According to SevenNet-l3i5 (machine-learned potential), Co1 Fe1 (Cmmm, no. 65) (uniaxially strained by +1.5% along [001]) has a strain energy per atom of 0.628 meV per atom and a uniaxial stress (tension positive) of 1.521 GPa.
According to SevenNet-0 (machine-learned potential), Nb2WCN2 (P3m1) has a lowest zone-centre optic mode frequency (negative when imaginary) of 87.23 cm^-1.
According to LDA+U, Co1 F3 (R$\bar{3}$c, no. 167) has a DOS within ~0.2 eV of E$_{F}$ of 0.673 states/eV per atom, a spin polarization P close to the Fermi level of -97.77 % and a maximum site-projected spin moment of 3.232 μ_B. Experimentally, Co1 F3 (R-3c) has an ordered moment of 4.4 μB (rhombohedral VF3 type, for Co, neutron diffraction).
According to GGA-PBEsol, Ga1 In1 Se4 Tl2 (I$\bar{4}$2m, no. 121) has a lowest zone-centre optic mode frequency (negative when imaginary) of 19.62 cm^-1.
According to GGA-PBEsol, a two-dimensional crystal of Bi3 S1 Sb1 Se1 Te4 (remark: doubtful) has an IP of 5.27 eV.
At the GGA-PBE level, ZrWN (P3m1) (remark: without LO-TO splitting) shows a highest phonon wavenumber at q = 0 (without LO–TO splitting) of 538 cm^-1.
At the PET-MAD-S 1.6 (machine-learned potential) level, C8 Nb1 Si7 (P3m1, no. 156) shows a mean atomic volume of 10.8 A^3/atom.
According to GGA-PBEsol, B1 Co4 Lu1 (P6/mmm, no. 191) (spin-restricted) has a cell length a of 4.820 Å, a c of 6.777 Å, a D$_{calc}$ of 10.27 g/cc and a mean NN distance of 2.212 Å. Experiment gives B1 Co4 Lu1 (CeCo4B type, P6/mmm) a = 4.94 Å (298 K).